Q: What does r²SCAN+rVV10 give for a 4-atom Ag cluster on bare wurtzite ZnO(10-10) (lowest form found, unreacted with the surface) (remark: this method missed its lab check)?
A: The cluster binding energy per atom vs. separated adatoms on the surface (positive = bound) is 0.87 eV, the energy to remove one atom from the cluster as an isolated adatom is 1.29 eV, the formation energy per atom with respect to bulk metal is 0.94 eV, the binding energy per atom relative to free atoms (positive = bound) is 2.23 eV and the reaction energy for dissociation into adsorbed fragments of 2 and 2 atoms is 0.38 eV.

Q: What does PBEsol give for α-PbO2-type TiO2 with 2 Ga for Ti and 2 Ta for Ti in 8 formula units (lowest arrangement found, stress-free) (remark: the same calculation in r2SCAN+rVV10 missed its lab check; these methods wrongly put other TiO2 phases below rutile; the α-PbO2-type cell's phonons weren't tested)?
A: The relative phase energy E − E(rutile) is -48.3 meV per formula unit.

Task: estimate the HSE06 result for B on Si's site in HfSiO4 (I41/amd) (charge 0, spin 1/2, about Cs symmetry, nucleus: B with 4 O at 1.45 to 1.63 Å, part of the defect, 1.63 Å from the atom with the most spin) (remark: in a test radical the isotropic part was over 25% off the all-electron value).
Answer: A(¹¹B) principal value (smallest in magnitude) -7.69 MHz, intermediate-magnitude principal value of A(¹¹B) -15.9 MHz, ¹¹B principal hyperfine component A_zz (largest in magnitude) -16.6 MHz and part of the ¹¹B hyperfine constant a_iso due to core-electron spin polarization 1.60 MHz

Q: What does rev-vdW-DF2 give for CH3CH(CH3)OH adsorbed on Ru(0001) precovered with 1.3 PhEt per nm² (1.59 nm² cell, PhEt: ethylbenzene)?
A: The q_ads (Bader) is -0.03 e, the work function change upon adsorption, ΔΦ is -0.29 eV and the maximum harmonic vibrational wavenumber of the adsorbate is 3356 1/cm.

Q: What does HISS give for an O vacancy near the interface of monoclinic ZrO2(001) on amorphous SiO2 (4.9 Å into the amorphous SiO2 from interface 1, at a site bonded to 2 Si) (remark: one site in one model; shallow levels aren't counted)?
A: The stable charge state with the Fermi level at the VBM of monoclinic ZrO2 is 2 e and the charge state of lowest formation energy, Fermi level at the CBM of monoclinic ZrO2 is 0.00 e.

Q: What does PBEsol ΔSCF on r²SCAN+rVV10 geometries give for an N atom (bonded to 2 H and C, and to Hf of the surface; donating an H bond to O) of intact adsorbed aniline on OH-terminated m-HfO2(-111) (terminal OH: 2.3 nm⁻², bridging OH: 2.3 nm⁻²) (adsorbed at a surface density of 0.76 × 10¹⁴ per cm²) (remark: its lab check passed, but had no case like this)?
A: The N 1s XPS peak position on a binding-energy scale zeroed at the adsorbate-free surface's vacuum level and calibrated with one measured line is 404.79 eV.

Q: What does optB88-vdW//r²SCAN+rVV10 give for the reaction MoO2Cl* + H2 → MoHO2* + HCl on amorphous WO3 with 4.1 OH per nm² (a model of tungsten's native oxide), carrying the product of O-H* + MoO2Cl2 → O-MoO2Cl* + HCl (lateral cell area: 1.46 nm²) (remark: not checked against measurements; a lower path may exist; one patch of a glass that a learned potential made; the precursor's own reaction is doubtful)?
A: The energy barrier with respect to the adsorbed state is 1.38 eV and the energy of the transition state with respect to the separated reactants is 1.34 eV.

Task: estimate the ωB97M-V/SMD//B3LYP-D4 result for the third transition state in the aqueous cleavage of the W-O bond of WO2(OH)-OWO2OH (a cluster model of WO3) by H2O2 (keeping its O-O bond) (3 further explicit waters, etchant at 1 mol/L, a path on which the metal first binds the new group; at this point: W-O breaks).
Answer: IAO atomic charge at the W centre 2.11 e and intrinsic atomic orbital (IAO) charge of the departing oxygen -0.81 e

Q: What does RPBE ΔSCF on r²SCAN+rVV10 geometries give for a surface W atom (bonded to 10 W, and to Si of the adsorbate; 0.1 Å above the adsorbate-free surface's top heavy atom; one of 3 alike) beside reacted Si(nPr)Cl3 (split into C3H7Si (on W) and 3 × Cl (on W)) on bare W(110) (coverage 0.88 per nm²) (remark: its lab check passed, but had no case like this; other products may be lower)?
A: The Fermi-referenced W 4f7/2 XPS binding energy calibrated to a single measured peak is 31.22 eV and the ΔBE(W 4f7/2) vs. the substrate peak is -0.17 eV.

Task: estimate the RPBE//rev-vdW-DF2 result for the reaction Al(iPr-amd)Cl* → AlCl* + iPr-amd* on Al/Ni-terminated NiAl(110) (iPr-amd: N,N'-diisopropylacetamidinate) (remark: this method puts whole depositions too far uphill).
Answer: reaction energy for separately adsorbed reactants and products 1.00 eV

Q: What does harmonic transition-state theory on optB88-vdW//rev-vdW-DF2 give for the elementary step SiH(CH3)2* + * → SiHCH3* + CH3* on Mo(110) (remark: the same calculation in rev-vdW-DF2 missed its lab check on barriers)?
A: The log10 k_fwd (s⁻¹) at 200 °C is 7.7, the log10 k_fwd (s⁻¹) at 300 °C is 8.6, the log10 k_fwd (s⁻¹) at 400 °C is 9.2 and the log10 of the reverse rate constant in s⁻¹ at 300 °C, per site at unit coverages is 2.7.

Q: What does LC-ωPBE-D3(BJ)/SMD//B3LYP-D4 give for Si–O bond cleavage in Si(OSiH3)2F-OSiH3 (a cluster model of SiO2) by H2O2 in aqueous solution with the reagent's O–O bond left intact (3 additional explicit water molecules, 1 M etchant, associative mechanism) (remark: this method missed its lab check; the change with temperature is unreliable)?
A: The log10 of the Eyring rate constant per bond (s⁻¹) at 80 °C and 1 M etchant is -1.7.

Q: What does scalar-relativistic CCSD(T) give for a neutral Ar atom interacting with a neutral Pt atom in vacuum (lowest state found, head-on (180° c.m. scattering), c.m. energies) (remark: not checked against measurements)?
A: The internuclear separation at closest approach for E = 300 eV is 0.847 Å, the internuclear separation at closest approach for E = 1000 eV is 0.614 Å and the internuclear separation at closest approach for E = 3000 eV is 0.4326 Å.

Q: What does ωB97M-V/SMD//B3LYP-D4 give for the aqueous cleavage of the Si-O bond of Si(OSiH3)2F-OSiH3 (a cluster model of SiO2) by OH⁻ with N(CH3)4⁺ (3 further explicit waters, etchant at 1 mol/L, its parts already together, associative path) (remark: this method missed its lab check)?
A: The activation free energy at 25 °C (largest rise from the reactants or any earlier minimum) is 46.5 kJ/mol and the log10 of the Eyring rate constant per bond (s⁻¹) at 25 °C and 1 M preassociated etchant is 4.6.

Q: What does transition-state theory on ωB97M-V//r²SCAN+rVV10 give for the reaction O-H* + TaCl5 → O-TaCl4* + HCl (first ligand exchange) on α-cristobalite SiO2(101) with 4.9 single Si-OH groups per nm² (1.63 nm² slab cell) (remark: r2SCAN+rVV10 missed its lab check on barriers; the products lie above the transition state)?
A: The common logarithm of the rate constant in s⁻¹ for the adsorbed reactant to cross the barrier at 100 °C is 6.5, the common logarithm of the rate constant in s⁻¹ for the adsorbed reactant to cross the barrier at 200 °C is 7.8, the common logarithm of the rate constant in s⁻¹ for the adsorbed reactant to cross the barrier at 300 °C is 8.6 and the common logarithm of the rate constant in s⁻¹ for the adsorbed reactant to cross the barrier at 400 °C is 9.1.

Task: estimate the r2SCAN result for an In atom (bonded to 5 O; to 4 O without the defect; 3.12 Å from the defect) at interstitial H (charge +1; as a hydroxyl; nearest metals In at 2.8 Å, Ga at 2.9 Å, In at 2.9 Å, In at 3.1 Å and In at 3.1 Å) in amorphous In-Ga oxide (In:Ga = 3:1) (remark: not checked against measurements; a learned potential made the glass; includes a lasting rearrangement of the glass; without the cell's charged background, about 0.2 eV higher per unit of positive charge; with the core hole its sign may differ).
Answer: initial-state In 1s core-level binding energy shift relative to the In average in the defect-free film 0.56 eV and initial-state In 1s core-level binding energy shift relative to the same atom in the defect-free structure 0.02 eV

Q: What does RPBE at r²SCAN's lattice give for a substitutional S impurity at the P site next to a substitutional C impurity at the P site (S_P–C_P) in cubic InP (F-43m) (charge 0, Cs symmetry, local vibrational mode: the 2nd highest of 3)?
A: The ω_harm (64-site cell, 1 k-point) is 524 1/cm.

Task: estimate the r²SCAN with half a core hole result for an O atom (of a hydroxyl; neighbours Zn at 2.00 Å (which has 5 O), Zn at 2.07 Å (4 O), In at 2.16 Å (6 O); H at 0.994 Å; 0.99 Å from the defect) at interstitial H (charge +1; as a hydroxyl; nearest metals Zn at 2.3 Å, Zn at 2.4 Å, Zn at 2.5 Å, In at 2.5 Å and In at 2.7 Å) in InGaZnO4 in the amorphous state (remark: such values missed their lab check; a learned potential made the glass).
Answer: O K-edge XANES onset shift (same atom, with defect minus without) 2.34 eV and E_centroid(with defect) − E_centroid(without defect) for the same atom's O K-edge absorption 1.58 eV

Q: What does PBEsol give for polar orthorhombic (Pca21) Hf0.5Zr0.5O2 with Ti on 6.25% of the cation sites (clamped to the polar phase's (001) plane at -1% biaxial strain, in its own lowest orientation, one quasi-random Hf15Zr15Ti2O64 cell) (remark: not checked against measurements)?
A: The ΔE vs. polar Pca21 film is 0.0 meV per formula unit.

Task: estimate the B2GP-PLYP-D3(BJ)//ωB97X-D3(BJ) result for H⁺ fragment ion production via e⁻ + BHFCl → BFCl + H⁺ + 2e⁻ in the gas phase (remark: not checked against measurements).
Answer: thermochemical reaction threshold ΔE(0 K) 18.03 eV

Task: estimate the r2SCAN result for monoclinic NbTe2 (structure optimized with r2SCAN, axes chosen so that a > c > b) (remark: without dispersion, so weakly bound layers or chains may lie too far apart).
Answer: ρλ product (constant mean free path, from the direction-averaged conductivity) 42.7 ×10⁻¹⁶ Ω m²

Task: estimate the transition-state theory on RPBE result for a single adatom of Mo on Co(0001) with one quarter of its top-layer sites taken by Cu (remark: not checked against measurements; functionals disagree on its spin; the added element's arrangement is assumed).
Answer: hopping rate per path in the easiest direction at 25 °C 0.00023 s⁻¹, hopping rate per path in the easiest direction at 100 °C 0.46 s⁻¹, hopping rate per path in the easiest direction at 250 °C 2700 s⁻¹ and hopping rate per path in the easiest direction at 400 °C 320000 s⁻¹

Q: What does HSE06 ΔSCF on r²SCAN geometries give for a Zn atom (neighbours O at 2.04, 2.05, 2.17, 2.27 and 2.39 Å; H at 1.82 Å; nearest metal In at 3.10 Å; 1.82 Å from the defect) at interstitial H (charge -1; as H on metal; nearest metals Zn at 1.8 Å, In at 1.9 Å, Zn at 2.9 Å, Ga at 3.0 Å and Zn at 3.2 Å) in amorphous multicomponent oxide with In, Ga and Zn cations in a mole ratio of 1:1:2 (remark: not checked against measurements; a learned potential made the glass; usually not the lowest form at this charge; without the cell's charged background, about 0.2 eV higher per unit of positive charge)?
A: The zinc 2p core-level binding energy minus its mean value in the film without defects is -0.18 eV.

Q: What does CCSD(T)//ωB97X-D3(BJ) give for gaseous NH2Br (name: bromoamine) (remark: not checked against measurements)?
A: The adiabatic ionisation potential (AIP) is 9.42 eV, the adiabatic electron affinity (anion is a weakly bound complex of fragments) is 1.55 eV and the VDE (fragmented anion, loosely held together) is 3.70 eV.